The (100) facet of CoCuBaF₆ (space group C2) (5.6 Å film) was studied in HISS, where its net magnetic moment μ equals 0.4 μ_B/atom.

Within DFT-PBEsol, a neutral vacant chromium site (site 2 of 2) in HfCr₂CaO₆ (space group R3) (40-atom cell) is found to have a total magnetic moment per cell of 0.000 Bohr magnetons and a largest single-site spin moment (m_max) of 2.315 Bohr magnetons.

Within DFT (r2SCAN), a neutral Sn vacancy in Y6GaSn2 (space group P-62m) (27-atom cell, from the pure elements) is found to have a formation energy of 3.3 eV.

Within r2SCAN+rVV10, Al substituting for Sn (site 3 of 5) in Sn7GeO8 (space group P4mm) (1 in 14) is found to have a substitution energy E_sub of -1.4 eV.

Within mTASK, Y substituting for Ba in NaBaCoH6 (space group F-43m) (1 in 4) is found to have a largest single-site spin moment (m_max) of 0.190 Bohr magnetons.

Within DFT (r2SCAN), TiTe4 (space group P4/mcc) is found to have a c33 of 66.96 GPa, a c44 of 13.41 GPa, a Poisson's ratio (Voigt–Reuss–Hill average) of 0.202, a longitudinal acoustic velocity (polycrystalline average) of 3.130 km/s, a S-wave velocity of the polycrystalline material of 1.912 km/s and a Debye temperature from elastic constants of 201.7 K.

A neutral P vacancy (next to 2 Ga and 2 In) in InGa3P2As2 (space group Pmm2) (32-atom cell, from the pure elements) was studied in DFT-PBEsol, where its formation energy equals 2.7 eV.

The (001) facet of V₃Ti (space group Cmcm) (4.2 Å film) was studied in vdW-DF-C09, where its electronic density of states near the Fermi level (within about 0.2 eV) equals 1.123 states/eV per atom.

Within SevenNet-l3i5 (machine-learned potential), a lutetium-for-antimony substitution in SnSb₂Te₄ (space group R-3m) (1 in 8) (remark: doubtful: it includes the strain energy of another functional's geometry) is found to have a substitution energy E_sub of -2.7 eV.

A germanium-for-indium substitution (next to 3 As, 2 In and 1 Sb) in In₃AsSb₂ (space group P1) (1 in 18) was studied in DFT-PBEsol, where its substitution energy E_sub equals 0.4 eV.

A cadmium-for-aluminum substitution in Al₂Zn₉Y₃ (space group C2/m) (1 in 4) was studied in r2SCAN+SOC, where its electronic density of states near the Fermi level (within about 0.4 eV) equals 0.418 states/eV per atom.

A molybdenum-for-iron substitution (site 2 of 5) in Ni₃Fe₅ (space group R3m) (20% Mo) was studied in DFT-PBEsol, where its electronic density of states near the Fermi level (within about 0.4 eV) equals 1.223 states/eV per atom, its spin polarisation in the vicinity of the Fermi level equals -32.87 %, its total magnetic moment per cell equals 11.45 Bohr magnetons and its largest single-site spin moment (m_max) equals 2.598 Bohr magnetons.

Within DFT (r2SCAN), Au substituting for Cu in Ba4Mg2RhCu (space group P-6m2) (1 in 4) is found to have a substitution energy E_sub of -1.7 eV.

Within DFT (r2SCAN), Au₃Na₂KP₂ (space group R-3m) is found to have a formation energy per atom of -0.5 eV atom⁻¹.

Cd2TeSe (space group P-4m2) was studied in WC (remark: doubtful: it includes the strain energy of another functional's geometry), where its energy of mixing ΔE_mix (reference states: CdSe and CdTe, both in space group F-43m) equals 13.70 meV per atom.

A neutral vacant sodium site (site 1 of 2) in SnMnNa₂Se₄ (space group I-4) (32-atom cell, from the pure elements) was studied in DFT (LDA) (remark: doubtful: it includes the strain energy of another functional's geometry), where its formation energy equals 2.5 eV.

AlRuBa₂O₆ (space group Fm-3m) was studied in DFT (r2SCAN) (remark: not the ground state), where its Poisson's ratio (Voigt–Reuss–Hill average) equals 0.254, its longitudinal acoustic velocity (polycrystalline average) equals 6.815 km/s, its S-wave velocity of the polycrystalline material equals 3.911 km/s and its Debye temperature from elastic constants equals 560.1 K.

A neutral vacant rhodium site (14-fold site) in Rh₃Mn₂Mg (space group P4/mmm) (24-atom cell) was studied in DFT (r2SCAN), where its electronic density of states near the Fermi level (within about 0.4 eV) equals 0.761 states/eV per atom, its spin polarisation in the vicinity of the Fermi level equals 45.66 %, its total magnetic moment per cell equals 34.54 Bohr magnetons and its largest single-site spin moment (m_max) equals 3.948 Bohr magnetons.

The (001) surface of RbAuCdS2 (space group Pcca) (3.5 Å film) was studied in hybrid DFT (HSE06), where its γ_surf equals 0.2 J/m^2.

Within hybrid DFT (HSE06), Cu₄IrHf (space group F-43m) is found to have an electronic density of states near the Fermi level (within about 0.4 eV) of 0.510 states/eV per atom.

A neutral vacant bromine site in K₃OBr (space group P4/mbm) (30-atom cell) was studied in DFT (r2SCAN), where its average nearest-neighbor outward relaxation at the defect site equals 0.040 Å and its largest atomic shift in the host crystal equals 0.106 Å.

The (10-10) facet of In₃NiRh₂ (space group P-3m1) (7.8 Å film) was studied in WC (remark: doubtful: it includes the strain energy of another functional's geometry), where its γ_surf equals 1.4 J/m^2.

Within PET-OMAD-S (machine-learned potential), TiTaWAl (space group P4mm) is found to have a bulk elastic modulus of 165 GPa.

The (100) facet of CdPb₄Te₅ (space group C2/m) (15.4 Å film) was studied in hybrid DFT (HSE06), where its calculated E_g equals 1.0 eV.

The (001) facet of IrBaP (space group Cmce) (3.8 Å film) was studied in r2SCAN+SOC, where its CBM depth below vacuum equals 3.8 eV.

A titanium-for-aluminum substitution (site 1 of 2) in Al₂In₄P₅As (space group Pmm2) (1 in 4) was studied in DFT-PBEsol, where its substitution energy E_sub equals 0.8 eV.

Within PET-MAD-S 1.6 (machine-learned potential), InAgZr₂ (space group P4/mmm) is found to have a bulk elastic modulus of 94 GPa.

A sheet of AgGeSeS₂ (space group C2/m) (1 layer) was studied in rVV10, where its WF equals 5.7 eV.

Within hybrid DFT (HSE06), Pt substituting for Co (next to 4 Co, 4 Ru and 4 Ta) in Ta2Ru3Co3 (space group P-4m2) (1 in 12) is found to have an electronic density of states near the Fermi level (within about 0.4 eV) of 0.578 states/eV per atom.

CuAg3Zn2Ge2Se8 (space group C2) was studied in hybrid DFT (HSE06), where its calculated E_g equals 0.8 eV.

Y substituting for Sc (site 4 of 4) in Sc4GaAl3N8 (space group Cm) (1 in 8) was studied in PET-MAD-S 1.6 (machine-learned potential), where its substitution energy E_sub equals 0.8 eV.

Within DFT (r2SCAN), a neutral O vacancy in Sc3ZnO (space group P63/m) (30-atom cell) is found to have an electronic density of states near the Fermi level (within about 0.4 eV) of 0.873 states/eV per atom.